Simulation summary

Within B3LYP, neutral C on the Ni site in C1 N2 Ni1 in Cmcm, #63 (32-atom cell) is found to have a maximum local spin moment of 1.593 Bohr magnetons. Within PBEsol, Mn at the Ag position (3-fold site) in Ag5 Bi2 O6 in P3̄1m, #162 (1 in 15) (remark: doubtful: two programs disagree under PBEsol) is found to have a maximum local spin moment of 2.072 Bohr magnetons.